Computed values

formula  case  theory  remark  result
trimethylsilylated α-cristobalite SiO2(101) with 2.4 OSiMe3 and 2.4 OH per nm²  etch step (*O)Si(CH3)3 + HF(g) + HF(g) → *OH + HF(g) + SiF(CH3)3(g) (HF breaking the last Si-O back bond, with a second HF as the proton's relay), A = 1.63 nm² per surface cell  r2SCAN+rVV10  not checked against measurements  E_coads of both molecules before reaction (negative if bound) -1.39 eV; overall reaction energy, separated reactants to separated products -0.43 eV; energy of the adsorbed products relative to the separated reactants, before desorption -1.29 eV; co-desorption energy of the two gaseous products 0.86 eV
Si(110), with one H on each top Si atom  etch step (*Si)(*SiH)2SiH + HF(g) + NH3(g) → (*Si)(*SiH)2SiF + H2(g) + NH3(g) (HF replacing H, with NH3 as the proton's relay), 1.25 nm² cell  r2SCAN+rVV10  not checked against measurements  E_coads (both molecules before reaction, negative when bound) -0.89 eV; overall reaction energy (isolated reactants to isolated products) -1.01 eV; reaction energy ΔE_r (free reactants to adsorbed products, desorption excluded) -1.25 eV; energy to remove the two co-adsorbed product molecules to the gas phase 0.24 eV